Simulation summary

Within DFT (r2SCAN), a (101)-oriented surface of Mg4 Ni1 Sc5 [P4/mmm] (thickness t = 12.6 Å) is found to have a surface energy per unit area of 1.24 J m⁻². The (010) surface of YbTaO4 [P2/c] (16.0 Å film) was studied in DFT (r2SCAN), where its surface energy per unit area equals 0.81 J m⁻².